Computed values

We ran LAK with a full core hole on r²SCAN geometries on an O atom (neighbours In at 2.03 Å (which has 6 O), In at 2.04 Å (5 O), In at 2.19 Å (5 O)) in low-density amorphous structure of InGaZnO4 at 5.53 grams per cubic centimetre (melt-quench model no. 4, without defects, 1 eV smearing, energy calibration from the experimental ZnO peak position) (remark: such values missed their lab check; a learned potential made the glass) and found that its position of the 5th of 5 absorption peaks at the O K edge is 545.3 eV.